DFT results

Calculations on KAuTe in Cmcm with HSE06 hybrid DFT yield a calculated band gap of 1.54 eV.
Calculations on CsRhSeS in R3m with r2SCAN+rVV10 yield a magnetic moment of 0.00 μB per atom.
Calculations on CeTiO₄ in No. 141 with r2SCAN+rVV10 yield a volume of 13.9 Å³ per atom.
With r2SCAN meta-GGA, we obtain for Be(BF₄)F in No. 24 an electronic permittivity of 1.67.